Simulation summary

α-cristobalite SiO2(101) with 2.4 OSiMe3 and 2.4 OH per nm², Sn atom (bonded to 4 Cl, and to O of the surface) of intact adsorbed SnCl4, coverage 0.61 per nm² | r²SCAN+rVV10 (remark: one of several forms of this termination) | shortest bond length Sn-Cl: 2.31 Å | longest bond length Sn-Cl: 2.34 Å | bond length Sn-O (to the surface): 2.40 Å | height above the adsorbate-free surface's top heavy atom: -1.2 Å